Relaxed structures from a DFT study of these cases:
- an N vacancy with added 2 H near the interface of Si2N2O on Si(001)
- an N vacancy near the interface of Si2N2O on Si(001)

They can include metastable forms and reference structures, such as a clean host or a free molecule. Learned potentials proposed many of the starting structures, and made any amorphous part.

A periodic cell (H10N49O25Si161, charge +3), relaxed in r2SCAN:
245
Lattice="11.5491 0 0 0 11.5491 0 -0.0578 0.2343 28.0609" pbc="T T T"
O 7.373 7.49 0.118
N 11.327 0.23 0.17
N 3.5 3.33 0.369
Si 9.483 3.908 0.724
Si 6.537 11.474 0.68
Si 1.381 0.322 0.908
Si 5.106 3.703 0.918
Si 5.907 7.639 0.886
Si 1.355 7.766 0.93
Si 9.702 0.095 0.997
Si 10.47 7.808 0.996
Si 2.077 4.017 1.163
Si 5.811 1.81 2.098
Si 9.612 5.87 2.078
Si 5.962 9.648 2.114
Si 1.892 9.804 2.053
Si 5.584 5.71 2.185
Si 9.521 2.062 2.253
Si 9.753 9.673 2.259
Si 1.664 2.079 2.422
Si 1.914 5.979 2.377
Si 7.638 5.815 3.446
Si 3.893 9.76 3.381
Si 3.805 1.919 3.482
Si 7.616 1.99 3.588
Si 11.46 5.775 3.6
Si 7.785 9.622 3.579
Si 0.085 9.749 3.625
Si 11.349 2.046 3.747
Si 3.825 5.93 3.69
Si 3.82 0.049 4.882
Si 3.825 3.883 4.866
Si 7.66 3.939 4.892
Si 7.673 7.705 4.911
Si 11.521 7.766 4.917
Si 3.857 7.899 4.911
Si 7.69 11.586 4.911
Si 11.498 0.079 5.015
Si 11.462 3.951 5.052
Si 5.733 3.942 6.246
Si 1.915 0.079 6.29
Si 5.746 0.066 6.25
Si 9.565 0.053 6.336
Si 1.917 3.901 6.265
Si 9.525 3.941 6.336
Si 1.913 7.79 6.264
Si 5.758 7.809 6.293
Si 9.591 7.753 6.294
Si 1.908 2.004 7.644
Si 5.748 2.013 7.601
Si 1.925 5.835 7.603
Si 5.721 5.851 7.627
Si 1.884 9.704 7.645
Si 9.563 2.003 7.664
Si 9.569 5.847 7.687
Si 5.747 9.73 7.654
Si 9.559 9.679 7.679
Si 3.833 2.031 8.981
Si 7.638 2.012 9.012
Si 11.514 2.01 8.986
Si -0.005 5.812 8.972
Si 3.809 5.83 9.001
Si 7.629 5.85 9.022
Si 3.813 9.722 9.007
Si 7.638 9.725 9.045
Si 11.514 9.696 9.007
Si 3.821 0.133 10.349
Si 11.511 0.099 10.346
Si -0.015 7.732 10.314
Si 3.81 7.765 10.32
Si 7.644 0.118 10.399
Si 3.803 3.916 10.396
Si 7.631 3.917 10.398
Si 11.523 3.911 10.382
Si 7.619 7.778 10.36
Si 9.594 7.745 11.63
Si 9.6 0.103 11.716
Si 1.893 0.174 11.697
Si 9.583 3.913 11.733
Si 5.692 7.738 11.711
Si 1.902 7.77 11.679
Si 5.708 0.13 11.757
Si 1.88 3.917 11.787
Si 5.705 3.905 11.784
Si 1.893 9.757 12.935
Si 9.532 5.87 13.037
Si 5.678 9.69 12.989
Si 9.612 9.662 12.96
Si 9.606 1.998 13.131
Si 5.712 5.833 13.125
Si 1.905 5.883 13.096
Si 1.87 2.012 13.221
Si 5.718 2.019 13.222
Si 7.647 9.552 14.21
Si 11.465 5.995 14.34
Si 3.742 9.716 14.336
Si 0.012 9.823 14.284
Si 7.711 1.952 14.517
Si 3.806 5.824 14.525
Si 7.647 5.784 14.468
Si 11.477 2.091 14.608
Si 3.776 2.011 14.653
Si 7.633 11.384 15.59
Si 3.761 7.843 15.742
Si 7.566 7.754 15.732
Si 11.469 7.966 15.653
Si 11.459 4.206 15.807
Si 7.784 3.894 15.895
Si 3.854 11.479 15.892
Si 11.35 11.567 15.867
Si 3.808 3.98 16.062
Si 9.522 8.218 16.901
Si 5.857 10.695 16.941
Si 1.795 7.842 17.04
Si 5.639 8.182 17.089
Si 1.793 11.587 17.066
Si 5.881 3.665 17.238
Si 1.754 4.456 17.225
Si 9.337 11.156 17.162
Si 9.687 4.413 17.329
O 9.282 1.028 18.013
N 9.149 9.612 18.045
N 1.862 6.218 18.091
O 1.701 9.196 18.102
N 6.075 2.196 18.284
H 10.074 3.358 18.288
H 2.857 6.173 18.37
O 1.391 3.454 18.48
Si 9.744 6.578 18.455
O 5.278 7.263 18.456
N 1.855 0.673 18.646
N 6.302 4.698 18.63
Si 6.158 0.507 18.76
N 8.288 7.188 19.155
Si 5.511 5.974 19.444
Si 8.855 1.481 19.5
Si 1.671 2.236 19.492
Si 6.655 3.273 19.513
Si 8.363 8.892 19.477
N 11.073 7.057 19.589
Si 3.322 0.391 19.654
Si 1.373 9.277 19.735
N 4.834 11.201 19.661
Si 1.107 6.489 19.791
N 7.501 0.497 19.895
N 3.353 2.076 19.92
O 6.87 9.402 19.946
N 8.25 3.036 19.982
N 4.084 5.144 19.995
H 7.933 6.721 19.985
O 10.145 1.183 20.44
N 2.138 7.84 20.374
H 3.307 9.921 20.471
N 2.472 10.515 20.531
Si 4.131 3.408 20.667
Si 10.963 8.447 20.691
O 5.713 3.121 20.845
N 1.337 5.25 20.847
O 6.271 6.46 20.843
Si 5.603 10.005 20.809
N 9.368 8.927 20.886
N 0.816 2.461 20.998
Si 3.01 5.437 21.296
N 4.746 8.593 21.444
Si 7.524 0.367 21.618
Si 10.825 2.073 21.625
Si 8.436 3.295 21.706
O 10.053 3.514 21.787
Si 1.369 3.844 21.88
N 3.088 3.841 21.897
Si 3.11 8.07 21.866
N 6.072 11.142 22.015
H 7.693 4.471 22.132
Si 5.95 7.436 22.133
O 0.019 8.223 22.186
Si 2.407 10.766 22.325
N 8.752 11.013 22.339
N 8.051 1.798 22.509
Si 8.762 9.332 22.462
O 3.643 11.724 22.522
N 3.067 6.543 22.564
N 7.244 8.47 22.683
O 1.061 11.461 22.765
N 2.611 9.249 22.986
Si 5.12 0.336 23.206
N 10.752 1.433 23.236
N 5.145 2.04 23.369
Si 9.137 0.734 23.453
H 6.038 2.509 23.473
N 0.816 4.236 23.474
N 5.404 6.396 23.485
H 6.962 8.7 23.641
Si 11.12 8.08 23.763
Si 0.81 1.089 23.904
O 7.96 6.076 23.871
N 10.555 6.503 23.933
N 9.767 9.145 23.903
N 2.204 2.115 23.961
Si 3.805 5.963 24.054
Si 3.879 2.603 24.338
Si 11.328 5.103 24.445
N 3.497 4.307 24.468
Si 6.55 5.949 24.636
Si 1.89 3.671 24.729
Si 2.215 9.358 24.67
Si 9.225 5.949 24.83
N 5.319 11.353 24.794
N 0.901 8.226 24.856
H 1.848 10.734 24.85
N 8.498 11.557 24.91
N 9.882 4.357 25.013
H 5.24 10.388 25.088
O 6.558 4.435 25.202
Si 9.202 10.033 25.287
O 0.567 0.666 25.443
N 3.231 6.806 25.429
O 6.448 7.077 25.805
O 3.447 9.315 25.767
N 0.711 5.514 25.871
Si 1.53 6.981 25.902
N 4.122 2.064 25.988
Si 5.402 0.948 26.084
N 6.847 1.932 26.134
O 8.066 9.167 26.069
O 8.939 6.686 26.247
N 9.793 1.731 26.297
O 10.405 10.485 26.284
Si 8.251 0.976 26.387
N 1.619 3.207 26.366
Si 9.757 3.428 26.446
Si 10.976 0.471 26.554
Si 6.865 3.601 26.597
Si 7.713 7.693 26.626
Si 3.558 7.96 26.69
Si 2.942 2.416 27.181
Si 0.795 4.406 27.288
N 8.36 3.867 27.355
N 1.995 7.673 27.41
O 5.458 11.608 27.447
O 5.764 4.23 27.556
H 10.018 8.2 27.643
N 10.775 3.988 27.692
O 4.74 8.049 27.74
O 2.416 0.989 27.804
N 8.142 0.284 28.009

A periodic cell (H10N49O25Si161, charge +3), relaxed in r2SCAN:
245
Lattice="11.5491 0 0 0 11.5491 0 -0.0578 0.2343 28.0609" pbc="T T T"
O 7.36 7.509 0.108
N 11.318 0.241 0.185
N 3.49 3.35 0.382
Si 9.483 3.92 0.717
Si 6.536 11.492 0.663
Si 1.376 0.347 0.892
Si 5.091 3.708 0.929
Si 5.897 7.646 0.861
Si 1.372 7.782 0.905
Si 9.696 0.103 0.985
Si 10.479 7.814 0.988
Si 2.065 4.039 1.153
Si 5.803 1.811 2.127
Si 9.623 5.876 2.088
Si 5.954 9.652 2.112
Si 1.898 9.815 2.054
Si 5.599 5.72 2.196
Si 9.52 2.073 2.262
Si 9.757 9.671 2.258
Si 1.676 2.097 2.432
Si 1.924 5.997 2.377
Si 7.65 5.808 3.449
Si 3.896 9.758 3.379
Si 3.806 1.902 3.496
Si 7.621 1.976 3.596
Si 11.473 5.776 3.598
Si 7.784 9.616 3.565
Si 0.094 9.745 3.616
Si 11.357 2.029 3.746
Si 3.834 5.921 3.69
Si 3.832 3.875 4.882
Si 7.667 3.932 4.907
Si 7.685 7.696 4.915
Si 11.533 7.758 4.924
Si 3.864 7.891 4.918
Si 3.834 11.582 4.901
Si 7.699 11.566 4.922
Si 11.517 0.064 5.022
Si 11.48 3.946 5.054
Si 1.93 0.053 6.3
Si 1.929 3.874 6.276
Si 5.747 3.914 6.257
Si 9.543 3.91 6.334
Si 9.604 7.735 6.293
Si 1.924 7.769 6.269
Si 5.769 7.79 6.292
Si 5.761 11.593 6.262
Si 9.583 11.571 6.332
Si 5.767 1.985 7.617
Si 1.934 5.814 7.612
Si 5.736 5.832 7.631
Si 1.925 1.973 7.654
Si 9.593 1.965 7.657
Si 9.586 5.823 7.683
Si 1.903 9.677 7.657
Si 5.766 9.704 7.664
Si 9.582 9.653 7.683
Si -0.016 1.968 8.989
Si 3.853 1.99 8.99
Si 7.676 1.961 9.001
Si 0.006 5.773 8.975
Si 3.826 5.792 9.005
Si 7.648 5.805 9.019
Si -0.017 9.662 9.014
Si 3.833 9.689 9.014
Si 7.664 9.687 9.046
Si 0.002 7.695 10.314
Si 3.833 7.73 10.322
Si 3.839 0.092 10.359
Si -0.009 3.866 10.378
Si 3.822 3.875 10.397
Si 7.673 3.86 10.376
Si 7.654 7.739 10.355
Si -0.016 11.608 10.353
Si 7.675 11.622 10.401
Si 9.619 7.708 11.643
Si 1.911 0.124 11.71
Si 5.755 3.798 11.748
Si 9.609 3.876 11.737
Si 1.92 7.721 11.677
Si 5.727 7.678 11.703
Si 9.626 11.61 11.729
Si 1.895 3.856 11.783
Si 5.738 11.625 11.754
Si 1.91 9.7 12.937
Si 5.811 5.724 13.047
Si 9.593 5.833 13.05
Si 5.704 9.638 12.983
Si 9.655 9.622 12.981
Si 9.612 1.965 13.132
Si 1.94 5.82 13.077
Si 5.7 1.941 13.239
Si 1.876 1.96 13.232
Si 7.678 9.527 14.213
Si 3.766 9.625 14.332
Si 0.048 9.798 14.328
Si 3.911 5.63 14.393
Si -0.025 5.987 14.373
Si 7.71 1.911 14.52
Si 7.699 5.745 14.463
Si 11.47 2.049 14.615
Si 3.759 1.847 14.698
Si 3.933 7.624 15.537
Si 7.581 11.354 15.6
Si 7.642 7.729 15.724
Si 0.061 7.951 15.724
Si 11.475 4.166 15.806
Si 7.8 3.862 15.9
Si 11.348 11.566 15.878
Si 3.81 3.868 16.025
Si 3.677 11.319 15.974
Si 2.078 7.56 16.907
Si 9.596 8.227 16.903
Si 5.779 10.663 16.924
Si 5.679 8.138 17.032
Si 5.875 3.637 17.231
Si 1.771 4.4 17.233
Si 9.317 11.147 17.151
Si 9.705 4.413 17.334
Si 1.601 11.299 17.351
H 2.652 8.484 17.88
O 9.276 1.015 18.012
N 1.929 6.087 18.049
N 9.142 9.605 18.029
N 6.056 2.187 18.281
H 10.094 3.35 18.283
O 1.173 9.964 18.252
H 2.89 5.976 18.434
O 5.303 7.25 18.402
O 1.411 3.511 18.543
Si 9.762 6.599 18.463
N 1.957 0.85 18.594
N 6.29 4.69 18.603
Si 6.117 0.493 18.756
N 8.284 7.189 19.133
Si 5.517 5.982 19.42
Si 8.844 1.479 19.499
Si 1.724 2.274 19.521
Si 6.634 3.273 19.509
N 11.081 7.127 19.545
Si 8.338 8.895 19.475
N 4.799 11.21 19.635
Si 3.262 0.376 19.741
Si 1.127 6.6 19.73
Si 1.308 9.555 19.838
N 7.482 0.501 19.884
O 6.844 9.418 19.927
N 8.236 3.041 19.965
N 4.083 5.176 19.973
H 7.936 6.718 19.964
N 3.368 2.079 20.06
N 2.102 7.991 20.273
O 10.137 1.216 20.45
N 2.322 10.729 20.615
Si 4.121 3.436 20.711
Si 10.973 8.521 20.683
N 1.339 5.36 20.813
O 6.272 6.48 20.82
Si 5.53 10.029 20.759
O 5.718 3.182 20.861
N 9.34 8.922 20.886
N 0.804 2.547 21.01
Si 3.01 5.519 21.262
N 4.743 8.612 21.416
Si 7.488 0.368 21.607
Si 10.826 2.124 21.623
Si 8.411 3.307 21.689
O 10.022 3.549 21.796
Si 1.345 3.956 21.844
Si 3.084 8.188 21.778
N 3.067 3.942 21.908
N 6.029 11.155 21.998
H 7.665 4.481 22.116
Si 5.927 7.471 22.097
O -0.008 8.204 22.186
Si 2.381 10.836 22.299
N 8.722 11.024 22.339
Si 8.736 9.339 22.449
N 8.026 1.809 22.494
N 3.061 6.646 22.508
O 3.604 0.233 22.65
N 7.227 8.481 22.685
O 1.043 11.45 22.909
N 2.598 9.308 22.97
Si 5.111 0.357 23.206
N 10.737 1.48 23.244
Si 9.127 0.758 23.422
N 5.158 2.07 23.377
H 6.047 2.551 23.437
N 0.813 4.321 23.474
N 5.387 6.424 23.462
H 6.902 8.76 23.614
Si 11.108 8.103 23.751
Si 0.799 1.138 23.924
O 7.939 6.082 23.874
N 9.753 9.169 23.9
N 2.195 2.169 23.971
Si 3.776 6.021 23.992
N 10.527 6.535 23.959
Si 3.876 2.646 24.309
N 3.503 4.357 24.454
Si 11.313 5.146 24.459
Si 6.519 5.986 24.62
Si 2.214 9.393 24.64
Si 1.899 3.722 24.692
Si 9.201 5.969 24.833
N 0.893 8.253 24.843
N 5.363 11.384 24.804
N 8.508 11.59 24.908
N 9.871 4.38 25.03
H 1.816 10.732 24.961
H 5.218 10.427 25.099
O 6.535 4.485 25.235
Si 9.206 10.059 25.272
N 3.205 6.814 25.415
O 0.573 0.76 25.486
O 3.479 9.32 25.73
O 6.424 7.131 25.785
N 0.653 5.583 25.914
Si 1.511 7.024 25.884
N 4.122 2.107 25.979
Si 5.399 0.988 26.069
O 8.08 9.207 26.095
N 6.849 1.965 26.154
N 9.78 1.757 26.341
O 8.906 6.699 26.257
O 10.406 10.516 26.287
Si 8.246 0.997 26.367
N 1.631 3.283 26.353
Si 9.754 3.453 26.45
Si 10.967 0.5 26.551
Si 6.864 3.635 26.601
Si 7.694 7.727 26.604
Si 3.561 7.974 26.649
Si 2.934 2.46 27.149
Si 0.783 4.454 27.274
N 8.358 3.898 27.372
N 1.997 7.713 27.398
O 5.439 11.664 27.459
O 5.772 4.235 27.593
H 10.021 8.189 27.638
N 10.781 3.99 27.711
O 4.715 8.041 27.744
O 2.401 1.042 27.803
N 8.135 0.296 28.017

A periodic cell (H10N49O25Si161, charge +2, net moment 1 μB), relaxed in r2SCAN:
245
Lattice="11.5491 0 0 0 11.5491 0 -0.0578 0.2343 28.0609" pbc="T T T"
O 7.389 7.524 0.082
N 11.334 0.239 0.185
N 3.516 3.347 0.389
Si 9.509 3.926 0.719
Si 6.564 11.5 0.69
Si 1.391 0.344 0.904
Si 5.119 3.709 0.935
Si 5.927 7.647 0.855
Si 1.375 7.784 0.905
Si 9.711 0.102 0.991
Si 10.486 7.816 0.994
Si 2.087 4.036 1.161
Si 5.827 1.818 2.133
Si 9.635 5.876 2.089
Si 5.974 9.649 2.11
Si 1.904 9.813 2.055
Si 5.614 5.724 2.188
Si 9.531 2.072 2.257
Si 9.763 9.674 2.262
Si 1.681 2.095 2.432
Si 1.932 5.998 2.373
Si 3.905 9.752 3.381
Si 3.815 1.907 3.497
Si 7.658 5.808 3.455
Si 7.637 1.984 3.607
Si 11.482 5.776 3.603
Si 7.793 9.612 3.578
Si 0.096 9.744 3.626
Si 3.843 5.926 3.686
Si 11.362 2.034 3.751
Si 3.832 3.879 4.877
Si 7.67 3.934 4.913
Si 7.684 7.694 4.923
Si 11.53 7.758 4.929
Si 3.864 7.888 4.921
Si 3.827 11.583 4.896
Si 7.698 11.57 4.925
Si 11.506 0.067 5.026
Si 11.472 3.946 5.059
Si 1.922 0.052 6.302
Si 1.925 3.877 6.277
Si 5.74 3.917 6.259
Si 9.6 7.731 6.307
Si 1.921 7.766 6.275
Si 5.764 7.782 6.301
Si 5.752 11.59 6.262
Si 9.572 11.576 6.349
Si 9.538 3.917 6.35
Si 5.744 1.985 7.615
Si 1.923 5.81 7.619
Si 5.722 5.823 7.645
Si 1.907 1.975 7.657
Si 9.564 1.974 7.68
Si 9.572 5.823 7.703
Si 1.886 9.675 7.659
Si 5.747 9.699 7.665
Si 9.563 9.652 7.694
Si 3.831 1.989 8.997
Si 7.633 1.968 9.022
Si 11.515 1.969 9.002
Si -0.004 5.77 8.991
Si 3.808 5.787 9.019
Si 7.632 5.802 9.04
Si 3.814 9.682 9.019
Si 11.516 9.659 9.023
Si 7.638 9.682 9.054
Si -0.019 7.693 10.328
Si 3.802 7.726 10.335
Si 3.812 0.087 10.363
Si 3.79 3.87 10.414
Si 7.624 3.863 10.415
Si 11.519 3.865 10.401
Si 7.614 7.736 10.372
Si 7.627 11.618 10.408
Si 11.507 11.605 10.364
Si 9.588 7.694 11.643
Si 1.889 0.118 11.719
Si 1.895 7.717 11.698
Si 5.686 7.686 11.727
Si 9.583 11.596 11.72
Si 5.696 3.839 11.798
Si 9.578 3.836 11.752
Si 1.872 3.852 11.814
Si 5.694 11.62 11.776
Si 9.513 5.804 13.03
Si 5.645 9.633 13.019
Si 9.598 9.614 12.971
Si 1.88 9.699 12.956
Si 1.892 5.824 13.112
Si 5.69 5.772 13.128
Si 9.611 1.916 13.159
Si 5.686 1.953 13.242
Si 1.863 1.943 13.253
Si 7.631 9.512 14.222
Si 11.435 5.894 14.339
Si -0.007 9.769 14.302
Si 3.712 9.64 14.384
Si 7.693 1.898 14.517
Si 3.798 5.747 14.545
Si 7.629 5.738 14.463
Si 3.765 1.906 14.698
Si 11.473 1.941 14.657
Si 11.432 7.89 15.61
Si 7.628 11.345 15.604
Si 7.526 7.708 15.731
Si 11.463 4.07 15.774
Si 3.68 7.752 15.78
Si 7.767 3.849 15.885
Si 3.759 11.389 15.953
Si 11.444 11.427 15.977
Si 3.773 3.892 16.073
Si 9.493 8.176 16.88
Si 5.823 10.688 16.93
Si 1.68 7.531 17.062
Si 5.591 8.176 17.076
Si 5.862 3.649 17.235
Si 1.716 4.393 17.233
Si 9.356 11.107 17.156
Si 9.686 4.365 17.285
Si 1.822 11.175 17.407
N 1.602 5.99 17.948
O 9.305 0.983 18.011
N 9.092 9.564 18.014
N 6.089 2.201 18.287
H 10.043 3.312 18.255
Si 9.722 6.531 18.43
O 1.321 3.451 18.513
O 5.28 7.303 18.483
N 6.302 4.706 18.608
N 1.961 0.787 18.655
Si 6.157 0.512 18.757
Si 1.571 9.123 18.782
N 8.266 7.151 19.134
Si 5.533 5.992 19.435
Si 8.882 1.481 19.486
Si 1.736 2.263 19.496
Si 6.669 3.288 19.506
H 3.192 7.606 19.545
Si 8.333 8.861 19.463
Si 1.062 6.327 19.559
N 11.023 6.933 19.607
O 0.229 9.451 19.692
N 4.848 11.245 19.669
Si 3.334 0.448 19.758
N 7.518 0.51 19.886
O 6.864 9.422 19.947
N 3.413 2.161 19.971
N 8.27 3.044 19.962
N 4.117 5.197 20.012
H 7.953 6.691 19.985
N 2.345 7.892 20.058
O 10.175 1.223 20.44
H 1.427 10.941 20.438
Si 10.93 8.363 20.609
Si 4.166 3.486 20.692
N 2.406 10.892 20.708
N 1.36 5.31 20.829
O 6.296 6.492 20.839
Si 5.575 10.06 20.78
O 5.756 3.191 20.863
N 9.347 8.865 20.875
N 0.864 2.501 21.025
Si 3.018 5.516 21.27
N 4.773 8.638 21.426
Si 7.535 0.38 21.601
Si 10.868 2.119 21.617
Si 8.46 3.309 21.68
O 10.072 3.549 21.78
Si 3.134 8.218 21.806
Si 1.404 3.902 21.865
N 3.12 3.938 21.924
N 6.079 11.172 22.023
H 7.719 4.483 22.114
Si 5.962 7.482 22.109
O 0.092 8.219 22.077
N 8.775 11.025 22.315
Si 8.773 9.339 22.429
Si 2.453 10.874 22.386
N 8.077 1.812 22.492
N 3.068 6.665 22.501
N 7.252 8.502 22.695
O 3.679 0.196 22.85
N 2.616 9.31 22.979
O 1.083 11.45 22.954
N 10.778 1.484 23.239
Si 5.215 0.359 23.28
Si 9.176 0.756 23.413
N 5.221 2.074 23.416
H 6.09 2.591 23.456
N 0.855 4.306 23.474
N 5.404 6.437 23.464
H 6.927 8.799 23.618
Si 11.17 8.089 23.664
O 7.96 6.087 23.847
Si 0.831 1.158 23.941
N 10.565 6.524 23.884
N 9.823 9.164 23.851
N 2.23 2.184 23.974
Si 3.798 6.026 23.995
Si 3.912 2.646 24.321
Si 11.343 5.139 24.433
N 3.541 4.364 24.466
Si 6.548 5.994 24.614
Si 1.935 3.734 24.712
Si 2.227 9.379 24.655
Si 9.236 5.981 24.789
N 0.921 8.222 24.797
N 5.498 11.377 24.864
N 8.565 11.587 24.893
N 9.896 4.39 25.008
H 1.793 10.702 24.993
O 6.567 4.496 25.231
Si 9.275 10.056 25.24
H 5.293 10.431 25.157
N 3.228 6.821 25.412
O 0.611 0.789 25.502
O 3.503 9.323 25.728
O 6.466 7.146 25.769
N 0.683 5.569 25.889
Si 1.531 7.015 25.873
N 4.145 2.096 25.986
Si 5.442 1.001 26.105
O 8.142 9.205 26.054
N 6.887 1.976 26.158
O 8.954 6.713 26.213
N 9.807 1.766 26.332
O 10.471 10.516 26.254
Si 8.278 0.994 26.364
N 1.666 3.283 26.363
Si 9.777 3.467 26.441
Si 10.997 0.51 26.556
Si 6.894 3.646 26.604
Si 7.743 7.736 26.585
Si 3.574 7.976 26.654
Si 2.961 2.453 27.167
Si 0.811 4.454 27.277
N 8.387 3.921 27.363
N 2.001 7.722 27.383
O 5.447 11.694 27.499
O 5.791 4.234 27.587
H 10.028 8.196 27.643
N 10.803 4.002 27.699
O 4.736 8.035 27.738
O 2.417 1.034 27.807
N 8.159 0.291 28.005

A periodic cell (H10N49O25Si161, charge +2, net moment 1 μB), relaxed in r2SCAN:
245
Lattice="11.5491 0 0 0 11.5491 0 -0.0578 0.2343 28.0609" pbc="T T T"
O 7.37 7.512 0.082
N 11.335 0.241 0.174
N 3.515 3.34 0.377
Si 9.505 3.933 0.721
Si 6.561 11.516 0.7
Si 5.906 7.654 0.843
Si 1.389 0.341 0.899
Si 5.113 3.713 0.931
Si 1.374 7.78 0.9
Si 9.714 0.111 0.987
Si 10.483 7.819 0.99
Si 2.088 4.031 1.154
Si 1.904 9.813 2.05
Si 5.831 1.833 2.14
Si 9.631 5.885 2.09
Si 5.97 9.656 2.106
Si 5.6 5.733 2.184
Si 9.535 2.08 2.258
Si 9.764 9.682 2.257
Si 1.683 2.094 2.429
Si 1.929 5.995 2.369
Si 3.904 9.762 3.379
Si 3.816 1.919 3.498
Si 7.651 5.821 3.451
Si 7.643 1.998 3.611
Si 11.479 5.784 3.603
Si 7.792 9.622 3.573
Si 0.097 9.752 3.623
Si 3.837 5.935 3.687
Si 11.366 2.046 3.752
Si 3.831 0.044 4.894
Si 3.833 3.889 4.879
Si 7.672 3.95 4.915
Si 7.685 7.706 4.921
Si 11.532 7.768 4.928
Si 3.866 7.899 4.92
Si 7.7 11.581 4.923
Si 11.509 0.077 5.024
Si 11.474 3.957 5.062
Si 1.925 0.067 6.3
Si 5.755 0.056 6.262
Si 1.927 3.892 6.279
Si 5.742 3.932 6.261
Si 9.602 7.746 6.306
Si 1.924 7.781 6.274
Si 5.767 7.796 6.301
Si 9.575 11.591 6.347
Si 9.539 3.936 6.355
Si 5.749 2 7.616
Si 1.93 5.827 7.62
Si 5.728 5.84 7.647
Si 1.913 1.989 7.656
Si 9.568 1.989 7.681
Si 9.577 5.843 7.709
Si 1.893 9.692 7.658
Si 5.752 9.715 7.665
Si 9.568 9.668 7.694
Si 3.836 2.007 8.998
Si 7.637 1.986 9.026
Si 11.522 1.988 8.999
Si 0.005 5.792 8.993
Si 3.814 5.809 9.021
Si 7.635 5.826 9.047
Si 3.82 9.703 9.02
Si 11.524 9.679 9.021
Si 7.643 9.703 9.056
Si -0.006 7.716 10.329
Si 3.81 7.748 10.338
Si 3.82 0.107 10.367
Si 7.634 0.088 10.414
Si -0.018 3.884 10.398
Si 3.799 3.889 10.414
Si 7.635 3.884 10.418
Si 7.615 7.762 10.381
Si 11.518 11.626 10.362
Si 9.599 7.714 11.636
Si 1.898 0.142 11.723
Si 1.907 7.746 11.707
Si 5.685 7.723 11.742
Si 9.595 11.616 11.718
Si 1.882 3.877 11.815
Si 5.704 3.868 11.799
Si 9.593 3.856 11.75
Si 5.7 11.645 11.784
Si 9.529 5.826 13.023
Si 9.611 9.632 12.964
Si 1.89 9.73 12.969
Si 5.638 9.669 13.048
Si 1.899 5.848 13.113
Si 5.696 5.801 13.13
Si 9.632 1.935 13.158
Si 5.702 1.983 13.244
Si 1.875 1.968 13.256
Si 7.647 9.528 14.211
Si 11.444 5.923 14.341
Si -0.001 9.775 14.307
Si 7.644 5.758 14.449
Si 3.697 9.693 14.433
Si 7.715 1.925 14.511
Si 3.804 5.792 14.545
Si 3.78 1.965 14.701
Si 11.492 1.965 14.665
Si 11.455 7.905 15.633
Si 7.668 11.366 15.583
Si 7.549 7.724 15.716
Si 11.471 4.101 15.775
Si 3.671 7.785 15.8
Si 7.795 3.877 15.876
Si 11.468 11.437 15.98
Si 3.807 11.478 16.005
Si 3.78 3.944 16.079
Si 9.505 8.174 16.888
Si 5.874 10.685 16.905
Si 1.69 7.541 17.112
Si 5.611 8.172 17.052
Si 5.884 3.668 17.209
Si 1.713 4.435 17.243
Si 9.375 11.106 17.161
Si 9.702 4.392 17.297
Si 1.85 11.107 17.405
O 9.319 0.977 18.025
N 1.588 6.003 17.984
N 9.087 9.569 18.008
N 6.111 2.201 18.242
H 10.046 3.311 18.242
O 1.325 3.372 18.436
O 5.33 7.288 18.438
Si 9.747 6.55 18.467
N 6.322 4.702 18.598
Si 6.193 0.514 18.713
N 1.651 0.648 18.903
Si 1.595 9.047 18.903
N 8.27 7.159 19.142
Si 5.522 5.988 19.401
H 0.991 11.617 19.439
Si 8.883 1.476 19.496
Si 6.676 3.276 19.477
Si 8.334 8.868 19.462
Si 1.656 2.299 19.551
Si 1.113 6.44 19.62
N 11.031 6.982 19.625
N 4.881 11.266 19.611
O 0.202 9.542 19.672
Si 3.367 0.43 19.789
N 7.514 0.511 19.884
N 3.361 2.133 19.852
N 4.118 5.142 19.947
O 6.857 9.422 19.936
N 8.27 3.04 19.959
H 7.941 6.701 19.986
N 2.19 7.867 20.16
O 10.176 1.223 20.451
H 3.256 9.97 20.522
Si 4.156 3.463 20.616
Si 10.939 8.427 20.609
N 2.647 10.746 20.741
O 5.728 3.112 20.809
N 1.358 5.28 20.793
O 6.25 6.482 20.823
Si 5.574 10.042 20.772
N 9.34 8.907 20.871
N 0.828 2.518 21.052
Si 3.023 5.483 21.203
N 4.723 8.636 21.404
Si 7.49 0.392 21.602
Si 10.831 2.125 21.645
Si 8.429 3.314 21.679
Si 3.046 8.124 21.734
O 10.039 3.554 21.802
Si 1.394 3.927 21.867
N 3.116 3.886 21.86
N 6.015 11.188 22.003
H 7.668 4.486 22.09
Si 5.913 7.482 22.086
O 0.035 8.263 22.104
N 8.712 11.029 22.332
Si 8.741 9.342 22.424
Si 2.448 10.805 22.418
N 8.045 1.821 22.492
N 3.072 6.594 22.468
N 7.21 8.507 22.665
O 1.079 11.513 22.805
N 2.554 9.221 22.946
O 3.622 11.637 23.083
N 10.747 1.473 23.249
Si 5.189 0.317 23.322
Si 9.137 0.757 23.421
N 5.179 2.034 23.393
H 6.038 2.565 23.364
N 0.844 4.318 23.469
N 5.389 6.438 23.456
H 6.887 8.796 23.592
Si 11.126 8.096 23.675
O 7.946 6.095 23.838
Si 0.818 1.138 23.908
N 10.543 6.523 23.886
N 9.773 9.164 23.863
N 2.198 2.184 23.958
Si 3.784 6.008 23.972
Si 3.884 2.624 24.303
N 3.525 4.347 24.441
Si 11.327 5.143 24.432
Si 6.533 6.006 24.605
Si 2.199 9.332 24.618
Si 1.916 3.729 24.707
Si 9.216 5.978 24.787
N 0.875 8.213 24.817
H 1.754 10.673 24.864
N 5.569 11.363 24.897
N 8.552 11.599 24.907
N 9.882 4.389 25.009
O 6.562 4.511 25.231
H 5.308 10.434 25.204
Si 9.242 10.061 25.251
N 3.206 6.826 25.382
O 0.599 0.738 25.464
O 3.455 9.333 25.717
O 6.448 7.159 25.758
N 0.677 5.554 25.885
Si 1.512 7.006 25.87
N 4.131 2.078 25.967
Si 5.45 1.009 26.111
O 8.114 9.216 26.075
N 6.885 1.994 26.161
O 8.932 6.715 26.209
N 9.811 1.77 26.332
O 10.444 10.512 26.264
Si 8.275 1.008 26.372
N 1.654 3.268 26.357
Si 9.772 3.47 26.444
Si 10.994 0.501 26.543
Si 6.891 3.662 26.603
Si 7.722 7.739 26.584
Si 3.558 7.979 26.634
Si 2.956 2.442 27.156
Si 0.807 4.444 27.275
N 8.384 3.927 27.366
N 1.997 7.703 27.38
O 5.435 11.726 27.519
O 5.786 4.249 27.586
H 10.021 8.192 27.639
N 10.799 4.006 27.702
O 4.724 8.053 27.715
O 2.414 1.026 27.801
N 8.154 0.307 28.012
